We ran r2SCAN on a single layer of SnS-type SnS (at -2% strain along the zigzag axis with the other axis held, uniform polarization reversal at fixed lattice) (remark: not checked against measurements) and found that its ferroelectric switching barrier is 166.76 meV per 4-atom cell.